DFT results

HFeS₂ [Cmcm, #63]
functional: GGA-PBEsol
remark: doubtful
volume: 13.3 Å³/atom

Ga6Se5S [Cm]
functional: PBE+D3(BJ)
volume: 24.2 Å³/atom

BaSrNb₂O₆ [P4/mmm, #123]
functional: SevenNet-l3i5 (machine-learned potential)
volume: 14.0 Å³/atom

In₂PBr [P-6m2, #187]
functional: rev-vdW-DF2
volume: 35.6 Å³/atom